crystal; symmetry; system; theory; result
Ba₃SrO₄; Cmmm, No. 65; -; PBEsol; formation enthalpy -2.67 eV per atom
Ni₂CuAl; I4/mmm, No. 139; -; HSE06; "DOS within ~0.2 eV of E_F 0.213 states/eV per atom; ⟨v_F⟩ 10.18 10⁵ m/s"
LiCuAl₂Te₄; I-4, No. 82; -; r2SCAN; low-frequency dielectric constant 8.8
In3NAs2; P3m1; -2% biaxial strain in the (10-10) plane; r2SCAN; "DOS within ~0.2 eV of E_F 0.086 states/eV per atom; energy difference ΔE with respect to the unstrained lattice 6.551 meV atom⁻¹; average in-plane normal stress (+ tensile, − compressive) -2.292 GPa"